First-principles data

tetragonal Ir₂BaBP (I4mm) by r²SCAN => field gradient Vzz (Ba) -14.3 ×10²¹ V/m², field gradient's asymmetry (Ba) 0.00, quadrupole coupling size (Ba) 81.6 MHz, highest NQR line (Ba) 40.8 MHz, field gradient Vzz (B) 1.21 ×10²¹ V/m², field gradient's asymmetry (B) 0.00
triclinic Ag₂Te₄O₁₁ (P1̄) by r²SCAN => electron mass (at 9° from b) 0.75 m_e, electron mass (at 9° from the normal to the bc plane) 1.2 m_e, electron mass (at 3° from the normal to the ab plane) 1.9 m_e
tetragonal CuNi₂Zr₂ (P4/mbm) by r²SCAN => permittivity at 633 nm (ε1) -1.4, permittivity at 633 nm (ε2) 22
orthorhombic Au₅PtSr₆ (Cmmm) by r²SCAN => computed band gap 0.00 eV
ScRh2Ge2 (I4/mmm) by r²SCAN => formation energy -0.81 eV/atom
TiRhPt4 (C2/m) by r²SCAN => plasma frequency 4.59 eV, rms Fermi velocity 3.88 ×10⁵ m/s, resistivity times mean free path 9.99 ×10⁻¹⁶ Ω m², lowest plasma frequency 4.16 eV, highest plasma frequency 4.85 eV, resistivity times mean free path along best axis 8.99 ×10⁻¹⁶ Ω m²
Pt3Sn2Ge2 (C2/m), 119Sn Mössbauer spectrum by r²SCAN => isomer shift against CaSnO3 or SnO2 (Sn) 2.09 mm/s, quadrupole splitting (Sn) 0.40 mm/s, field gradient Vzz (Sn) -4.86 ×10²¹ V/m², field gradient's asymmetry (Sn) 0.00
tetragonal HgYbF₄ (P4/mmm) by r²SCAN => nearest neighbours (Yb–F) 2.30 Å, nearest neighbours (Hg–F) 2.58 Å
tetragonal InRuSc₂C (P4/mmm) by r²SCAN => colour CIELAB (L*) 74, colour CIELAB (a*) 6, colour CIELAB (b*) 0.00, colour CIELAB (C*) 6
monoclinic C₄H₈AgNO₄S₂ (P2₁/c) by r2SCAN+rVV10 => elastic constant (C44) 3.8 GPa, elastic constant (C55) 9.6 GPa, elastic constant (C66) 8.1 GPa, elastic constant (C15) -1.9 GPa, elastic constant (C25) 0.1 GPa, elastic constant (C35) -0.7 GPa
SrPd (Pnma) by r²SCAN => reflectance (450 nm) 42 %, reflectance (550 nm) 44 %, reflectance (633 nm) 47 %, reflectance (650 nm) 49 %
rhombohedral Zn₈ScY₃ (R3m) by r²SCAN => mean Bader charge (Y) 1.46 e, mean Bader charge (Sc) 1.40 e, mean Bader charge (Zn) -0.72 e